[DFT-PBEsol] orthorhombic Cu4Zn2SiGeSe8 [Amm2]: formation energy = -0.36 eV/atom
[SevenNet-0+D3(BJ) (machine-learned potential)] Rb2Li2SiO4 [P-1]: formation energy = -2.32 eV/atom
[r2SCAN+D3(BJ)] monoclinic AsSeCl [P21/m]: hole mass (harmonic mean over directions) = 1.149 m_e
[hybrid DFT (HSE06)] CsRb2Ag3Bi2 [R-3m]: lattice constant a = 6.608 Å, lattice constant c = 23.67 Å, density = 5.817 g/cm³, mean distance to the nearest neighbour = 3.235 Å, mean distance from Bi to its 3 nearest neighbours = 2.799 Å
[DFT (r2SCAN)] rhombohedral Sc4AgZnGa2 [R-3m], Ti_Sc defect (8-fold site), 1 in every 16 substituted (remark: doubtful): net spin moment of the cell = 2.42 μB
[rVV10] hexagonal LaNiBi [P63/mmc]: density of states within about 0.4 eV of the Fermi level = 0.579 states/eV per atom
[hybrid DFT (HSE06)] NbGe [P213], (001) surface, 12.7 Å film: work function = 4.11 eV
[DFT (LDA)] monoclinic Rb3KZn2Ge2 [Pm], neutral H_i defect, 32-atom supercell (remark: doubtful): net spin moment of the cell = 0.000 μB, largest spin moment on one atom = 0.000 μB
[vdW-DF2] monoclinic Nb2VS6 [Cm]: density of states within about 0.4 eV of the Fermi level = 0.446 states/eV per atom, spin polarisation near the Fermi level = -38.50 %, largest spin moment on one atom = 1.290 μB
[DFT-PBEsol] MgZn3S2Te2 [Pm]: electron effective mass = 0.13 m_e
[DFT (r2SCAN)] hexagonal Hf3Nb3CoSb2 [P-62m]: bulk modulus = 155 GPa
[TASK] L21 MnCo2Si: density of states within about 0.4 eV of the Fermi level = 0.356 states/eV per atom, spin polarisation near the Fermi level = 32.85 %, largest spin moment on one atom = 3.383 μB [measured: ordered moment = 3.6 μB (L21, for Mn)]
[HSEsol] tetragonal NbRu3Ge2 [P4/mmm], neutral Va_Ru defect (13-fold site), 24-atom supercell: density of states within about 0.4 eV of the Fermi level = 0.483 states/eV per atom
[DFT (r2SCAN)] tetragonal TiTaMo2 [P4/mmm], neutral Va_Ta defect, 32-atom supercell: mean outward shift of the defect site's first shell of neighbours = -0.178 Å, largest shift of a host atom = 0.179 Å
[vdW-DF2] Zn4S3Te [Amm2], Bi substituting for Te, 1 in 4 (remark: doubtful): net spin moment of the cell = 0.260 μB, largest spin moment on one atom = 0.065 μB
[hybrid DFT (HSE06)] Zr2TiGa2 [C2/m], Mo substituting for Ti, 1 in 7: density of states within about 0.4 eV of the Fermi level = 0.660 states/eV per atom